According to r²SCAN, IrGe2 (space group I4/mcm) has a L* of 75, a CIELAB a* of -1, a CIELAB yellow-blue coordinate b* of 2 and a metric chroma C*ab of 2. According to r²SCAN, NiHfSc (space group Pnma, #62) has a L* of 73, a CIELAB a* of 2, a CIELAB yellow-blue coordinate b* of 2 and a metric chroma C*ab of 3.